Computed values

Calculations on the reaction O-[C3H9Si]* + Hf(NMe2)4 → O-Hf(NMe2)3* + [C3H9Si]NMe2 (Hf(NMe2)4 = tetrakis(dimethylamido)hafnium) at a full inhibitor layer of (dimethylamino)trimethylsilane (bound by SiMe3(NMe2) + H* → SiC3H9* + C2H7N; 2.5 per nm²), less one molecule per cell, on disordered RuO2 layer on Ru(0001), with 3.8 OH per nm² (a model of ruthenium's native oxide) (1.57 nm² cell, gas at 10 Pa) with transition-state theory on rev-vdW-DF2//r2SCAN+rVV10 (remark: not checked against measurements; from a constrained structure, not a true saddle; its electronic state is in doubt; one patch of a glass that a learned potential made; other bonds change too; the top may be a constrained point on the way into the layer; with estimated vibrations) yield a log10 of the rate constant of the reaction from the adsorbed state in s⁻¹ (250 °C) of -13.9.
With ωB97M-V/SMD//B3LYP-D4, we obtain for the intermediate in the aqueous cleavage of the Si-N bond of Si(NH2)3-NH2 (a cluster model of silicon nitride) by H2SO4 (3 further explicit waters, etchant at 1 mol/L, its parts already together, associative path; at this point: adduct) a Si-N Wiberg bond order (bond to the leaving group) of 0.45, an intrinsic atomic orbital charge on the central Si of 1.73 e, an intrinsic atomic orbital charge on the leaving N of -0.76 e and a Si-O Wiberg bond order (new bond) of 0.58.
With r2SCAN on PBEsol geometries, we obtain for H atoms randomly occupying interstitial sites in CuAl2 (space group I4/mcm) (11.9 for every 100 atomic sites of the perfect crystal) a density of states at the Fermi level of 0.24 states/(eV atom).
With DFT-r2SCAN, we obtain for Al (space group Fm-3m) (tensile axis ∥ [100], all other σ_ij = 0) a true tensile stress (at 1% tensile strain) of 0.98 GPa, a true tensile stress (at 2.5% tensile strain) of 2.42 GPa, a true tensile stress (at 5% tensile strain) of 4.63 GPa, a true tensile stress (at 7.5% tensile strain) of 6.63 GPa, a true tensile stress (at 10% tensile strain) of 8.46 GPa and a true tensile stress (at 12.5% tensile strain) of 9.99 GPa.
Calculations on [In(C2H4NO2)2(H2O)2]+ in water (octahedral, singlet, ligand bound by 2 amine N and 2 carboxyl O; ligand, in any protonation state: glycinate) with B3LYP-D4/C-PCM with no outer waters yield a highest harmonic wavenumber of 3803 cm-1.
Calculations on the band of the O-H stretch of hydrogen-bonded OH bonded to two Hf (the lower in wavenumber of 2 such; one mode per cell) at the reacting site after the step O-H* + WF6 → O-WF5* + HF on hydroxylated monoclinic HfO2(-111), with 2.3 terminal OH and 2.3 bridging OH per nm² (1.3 nm² cell) with r2SCAN+rVV10 (remark: not checked against measurements; the product may have lower forms) yield an infrared intensity (per cell, field normal to the surface) of 24 km/mol.
With DFT-PBEsol, we obtain for the band of the antisymmetric C-H stretch of CH3 bonded to Si (2 modes per cell) at the reacting site after the step SiH3CH3(g) → SiH2CH3* + H* (at two bonded surface atoms (bare Si and bare Si)) on otherwise hydrogen-covered silicon (110) face (slab model with a cell area of 1.3 nm²) (remark: not checked against measurements; the product may have lower forms; rough, from few k-points) an infrared intensity (per cell, summed over both in-plane directions) of 2.3 km/mol.
Calculations on F on O's site in amorphous In-Ga oxide (In:Ga = 1:2) (at an O site originally bonded to Ga at 1.83 Å, In at 2.06 Å, In at 2.15 Å) with DFT-HSE06 (remark: a learned potential made the glass; not checked against measurements; one site in one model) yield a reaction energy of filling the O vacancy (negative if favourable) (from ½F2, charge 0 when empty and +1 when filled, Fermi level at the conduction band minimum) of -3.37 eV and a reaction energy of filling the O vacancy (negative if favourable) (from ½F2, charge +2 when empty and +1 when filled, Fermi level at the conduction band minimum) of -3.73 eV.